We ran r²SCAN+SOC on monoclinic ordered PbS0.4Se0.2Te0.4 (C2/m, #12) (remark: doubtful: it includes the strain energy of another functional's geometry) and found that its formation energy is -0.5 eV per atom.
We ran PET-MAD-S 1.6+D3(BJ) (machine-learned potential) on tetragonal Zn2CuGaS4 (I-42m, #121) and found that its formation energy is -0.9 eV per atom.
We ran PET-OMAD-S+D3(BJ) (machine-learned potential) on an ultrathin sheet of monoclinic In6TeS2Se3 (Cm, #8) (1 layer) and found that its formation energy is -0.3 eV per atom.
We ran r²SCAN on orthorhombic Ag2GeSSe2 (Cmc21, #36) and found that its formation energy is -0.3 eV per atom.
When Ca8ZnCd3Si4 (Pm-3m) is calculated with PET-OMat-S (machine-learned potential), the formation energy is -0.4 eV per atom.
We ran r²SCAN on orthorhombic Zr2TiSnO8 (Pmma, #51) and found that its formation energy is -3.1 eV per atom.
We ran GGA-PBEsol on rhombohedral La2CoIr3 (R-3m, #166) and found that its formation energy is -0.6 eV per atom.
We ran HSE on monoclinic Ca8PtIn2 (C2/m, #12) (remark: doubtful: it includes the strain energy of another functional's geometry) and found that its formation energy is -0.4 eV per atom.
We ran MACE-MPA-0 (machine-learned potential) on tetragonal LaTiPt2Zn (I-4m2, #119) and found that its formation energy is -0.9 eV per atom.
We ran HSE on monoclinic Ni6AuZn5 (P2/m, #10) (remark: doubtful: it includes the strain energy of another functional's geometry) and found that its formation energy is -0.2 eV per atom.
We ran r²SCAN on tetragonal Au4Al3 (I4/mmm, #139) and found that its formation energy is -0.4 eV per atom.
We ran r²SCAN on monoclinic ordered BaScCuTe1.5Se1.5 (Cm, #8) and found that its formation energy is -1.5 eV per atom.
We ran GGA-PBEsol on monoclinic CuAgZn4Al2Se8 (Cm, #8) and found that its formation energy is -0.6 eV per atom.
We ran r²SCAN on rhombohedral ordered Ba0.5Sr0.5Cd0.5Hg1.5 (R3m, #160) and found that its formation energy is -0.4 eV per atom.
We ran optB86b-vdW on tetragonal MgGa2Te4 (I-42m, #121) (remark: doubtful: it includes the strain energy of another functional's geometry) and found that its formation energy is -0.4 eV per atom.
We ran optB88-vdW on monoclinic Cu2CoSiO5 (C2/m, #12) (remark: doubtful: it includes the strain energy of another functional's geometry) and found that its formation energy is -1.4 eV per atom.